DFT results

compound & space group & system & theory & result \\
\hline
MgZn4S3Se2 & R3m & +1.2% uniaxial strain along [1-100] & PBEsol & volume 21.2 Å³/atom \\
Mg$_3$HgS$_2$Te$_2$ & No. 156 & - & r2SCAN & density 4.332 g/cm³; mean distance to the nearest neighbour 2.577 Å; lattice constant a 4.315 Å; lattice constant c 14.10 Å; mean distance from the Mg site to its 4 nearest neighbours 2.631 Å \\